Q: What does DFT (PBEsol) give for PbZnTe2 (space group P-4m2, No. 115) (cell parameters taken from HgZnTe2)?
A: The average nearest-neighbor distance ⟨dNN⟩ is 2.633 Å and the average of the 4 shortest interatomic distances from the Pb site is 2.941 Å.

Q: What does DFT (PBE) give for TiAl2 (space group Fm-3m, No. 225) (remark: doubtful)?
A: The electronic DOS in a window of about ±0.2 eV centered on the Fermi energy is 0.663 states/eV per atom.

Task: estimate the MACE-MPA-0 (machine-learned potential) result for PbTiS4 (space group Cmmm, No. 65).
Answer: lowest zone-center optical phonon frequency (negative if imaginary) -62.81 cm^-1

Task: estimate the MACE-MPA-0 (machine-learned potential) result for CdNiPCl (space group I-4m2, No. 119).
Answer: atomic volume 20.3 A^3/atom

Task: estimate the DFT-LDA result for CsN2 (space group I4/mmm, No. 139).
Answer: atomic volume 23.1 A^3/atom

Task: estimate the DFT (PBE) result for Na2AuP (space group Cmcm, No. 63) (uniaxially strained by +0.5% along [001]).
Answer: lowest zone-center optical phonon frequency (negative if imaginary) 24.68 cm^-1

Q: What does DFT-LDA give for Ag12Sn3Sb (space group Pmm2, No. 25) (uniaxially strained by +1.6% along [001])?
A: The calculated energy gap is 0.00 eV.

Q: What does PET-OMAD-S (machine-learned potential) give for TiTaSiGe (space group Pmmm, No. 47)?
A: The atomic volume is 15.4 A^3/atom.

Task: estimate the LDA (VWN) result for FeOCl-type ZrNBr (cell parameters taken from ZrNI).
Answer: CBM effective mass 0.42 m_e

Task: estimate the HSE06 hybrid DFT result for Hf11VO24 (space group Pmm2, No. 25).
Answer: calculated energy gap 3.11 eV

Task: estimate the WC result for a two-dimensional structure of AgF (remark: doubtful).
Answer: E_vac − EF 7.60 eV

Task: estimate the PET-OMat-S (machine-learned potential) result for TiCoCu (space group Imma).
Answer: compression modulus 156 GPa

Task: estimate the DFT (PBEsol) result for In4GaAlN6 (space group Cm) (-2% uniaxial strain along [001]).
Answer: calculated energy gap 0.46 eV

Q: What does DFT (PBEsol) give for Hf3Au4 (space group R-3)?
A: The E_form is -0.49 eV/atom.

Q: What does PBE0@PBE give for cubic K2SnBr6 (space group Fm-3m) (-1.6% biaxial strain in the (001) plane)?
A: The calculated min. direct gap is 2.864 eV.

Q: What does DFT (PBE) give for Cd2SnCuO4 (space group Pmm2, No. 25)?
A: The mass density is 6.478 g/cm^3, the average nearest-neighbor distance ⟨dNN⟩ is 2.091 Å, the unit-cell parameter a is 3.762 Å, the b lattice parameter is 7.798 Å, the unit-cell edge length c is 4.116 Å and the average of the 4 shortest interatomic distances from the Cu site is 1.990 Å.